Simulation summary

We ran TPSS on Mg3CdTe4 (P-43m) (remark: doubtful: it includes the strain energy of another functional's geometry) and found that its mixing energy relative to CdTe and MgTe in the F-43m structure is 1.454 meV atom⁻¹.